model 4 of SiO2 on polar 4H-SiC surfaces, mean line of the regular Si atoms inside the 4H-SiC in a stack | HSE06 ΔSCF (remark: one small model of the interface) | BE(Si 2p) from the valence-band edge E_V of 4H-SiC after calibration against a single measured line 99.23 eV
nitrided SiO2/Si(001), mean line of the regular Si atoms inside the amorphous SiO2 in a stack | r2SCAN ΔSCF on HSE06 geometries (remark: one small model of the interface; includes this model's interface dipole) | E_B(Si 2p) relative to E_VBM(Si), calibrated to one measured peak 103.43 eV
amorphous HfO2 and amorphous SiO2 between TiN(001) electrodes with 1.7 more O per nm², Si atom (bonded to 3 O at 1.60 to 1.61 Å and 1 F at 1.63 Å; bonded to the added F; 3.6 Å into the amorphous SiO2 from the electrode's outer plane) at F on O's site (2.1 Å into the amorphous SiO2 from the electrode's outer plane) in a stack | LAK ΔSCF on r2SCAN geometries (remark: atoms' shifts narrowly missed their lab check; one small model of the interface; the oxide's binding energies are probably too high) | Si 2p XPS peak position in binding energy (E_F = 0, calibrated to one measured peak) 104.57 eV